First-principles data

compound & space group & theory & remark & result \\
\hline
CoSbO2(PO4) & P21/c & r2SCAN+U+rVV10 & the magnetic order is undecided & net moment 0.00 μB per atom \\
EuTiCr$_{3}$As$_{5}$ & R$\bar{3}$m & r²SCAN & - & volume 18.7 Å³ per atom \\
BaFe4O7 & Pmmn & r2SCAN+U & - & density 4.90 g/cm³; energy above competing phases 43 meV/atom \\
Ti$_{5}$SiSb$_{2}$ & I4/mcm & r²SCAN & - & shear modulus 73 GPa; Young's modulus 184 GPa \\